LaIrGeN [P4/nmm], (100) facet, 6.0 Å thin film
functional: DFT-PBEsol
WF: 3.49 eV

MgCd$_2$Se$_3$ [P$\bar{3}$m1]
functional: DFT-HSE06
V/N: 22.2 Å³ per atom

TiIrGe [P$\bar{6}$m2], neutral V$_\text{Ti}$, periodic cell with 36 atoms
functional: DFT-PBEsol
remark: doubtful: the average over energy may be far from the value at the Fermi level itself, and can even change the other way
average DOS within approximately ±0.4 eV of the Fermi level: 0.653 states/eV per atom

W$_2$Al$_5$ [P4/mbm], neutral Al$_\text{W}$, periodic cell with 42 atoms
functional: DFT-r2SCAN
average DOS within approximately ±0.4 eV of the Fermi level: 0.348 states/eV per atom

UIr$_3$ [Pm$\bar{3}$m], (111) facet, 4.6 Å thin film
functional: PET-MAD-S 1.6 (machine-learned potential)
E$_{surf}$: 2.00 J/m^2

VSn3S8 [R-3m], neutral S-on-Sn antisite, 24-atom cell
functional: DFT-HSE06
average DOS within approximately ±0.4 eV of the Fermi level: 0.007 states/eV per atom
net spin magnetic moment per cell: 2 Bohr magnetons
highest spin moment of any atom: 1.786 Bohr magnetons

PtAg$_2$, thin (10$\bar{1}$1)-oriented layer, around 11 Å thick, {511} surface in the parent cubic setting, substitutional Au on the outermost Ag sites
functional: DFT-r2SCAN
WF: 5.13 eV

Co$_3$Si [P6$_3$/mmc], Ru$_\text{Co}$, 1 of 18 replaced
functional: DFT-HSE06
average DOS within approximately ±0.4 eV of the Fermi level: 0.473 states/eV per atom

Nb$_3$WMo$_2$ [Cmmm], (100) facet, 4.5 Å thin film
functional: DFT-HSE06
calculated energy gap: 0.00 eV

NbAu$_2$ [P6/mmm], Al$_\text{Nb}$, 1 of 9 replaced
functional: PBEsol+D3(BJ)+SOC
average DOS within approximately ±0.4 eV of the Fermi level: 0.397 states/eV per atom

HfPd$_5$Cu$_2$ [I4/mmm], (100) facet, 6.0 Å thin film
functional: DFT-r2SCAN
WF: 4.70 eV

SrCaRuH$_6$ [F$\bar{4}$3m]
functional: GLLB-SC
CBM effective mass: 0.70 m_0

Al$_3$PAs$_2$ [P6$_3$mc]
functional: HSEsol
calculated smallest direct gap: 2.562 eV

In$_3$Se [R$\bar{3}$m]
functional: DFT-r2SCAN
average DOS within approximately ±0.4 eV of the Fermi level: 0.370 states/eV per atom

Sn$_2$Ge$_5$ [Cm], P$_\text{Ge}$ (site 3 of 10), 1 of 30 replaced
functional: PET-OMAD-S (machine-learned potential)
substitution energy: 0.02 eV

WCuAl [P3112], (0001) surface, 8.5 Å film
functional: EAM (force field)
E$_{surf}$: 1.54 J/m^2

BiSbGa$_2$O$_6$ [Cm]
functional: HLE17
remark: doubtful
CBM effective mass: 0.54 m_0

NiCu2Zn3 [P-3m1], neutral Zn vacancy (next to 5 Cu and 3 Ni), 36-atom cell, from the pure elements
functional: DFT-PBEsol
remark: doubtful
defect formation enthalpy ΔH$_f$: 1.64 eV

K$_2$YO$_6$I [Fm$\bar{3}$m], (110) facet, 11.6 Å thin film
functional: DFT-r2SCAN
E$_{surf}$: 1.30 J/m^2

MgHf$_2$Pd$_9$ [P4/mmm], neutral V$_\text{Pd}$ (site 2 of 4), periodic cell with 24 atoms
functional: r²SCAN+SOC
average DOS within approximately ±0.4 eV of the Fermi level: 0.430 states/eV per atom

CsCl-type LiPb, neutral Li$_\text{Pb}$, periodic cell with 32 atoms
functional: PBEsol+SOC
average DOS within approximately ±0.4 eV of the Fermi level: 0.352 states/eV per atom

ordered InP$_{0.2}$As$_{0.8}$ [I4/mmm], (100) facet, 6.0 Å thin film
functional: DFT-r2SCAN
calculated energy gap: 0.00 eV

CdZnIn$_4$O$_8$ [R3m], neutral H$_\text{i}$, periodic cell with 28 atoms
functional: DFT-r2SCAN
maximum host-atom displacement: 0.411 angstrom

BiGaO$_3$ [Cm], neutral V$_\text{Bi}$, periodic cell with 30 atoms
functional: DFT-r2SCAN
average outward relaxation of the first-neighbor shell around the defect: 0.243 angstrom
maximum host-atom displacement: 0.694 angstrom